r²SCAN molecular dynamics run on initially bare Mo(110), then modified (added Br: 7.2 per nm²), recoil ejection of Br from the surface, kick along the outward normal to the Br atom, which has 3 Br-Mo bonds to the surface and is outermost, 0.84 nm² cell at 0 K, one trajectory after a recoil of 3.983 eV (remark: the fragment may still share charge with the slab where its flight was stopped) finished: E⊥(Br) at t = 17.1 fs = 3.40 eV, E⊥(Br) at t = 37.1 fs = 2.54 eV, E⊥(Br) at t = 60.4 fs = 1.83 eV, E⊥(Br) at t = 82.91 fs = 1.39 eV, E⊥(Br) at t = 114.22 fs = 1.01 eV, E⊥(Br) at t = 149.69 fs = 0.79 eV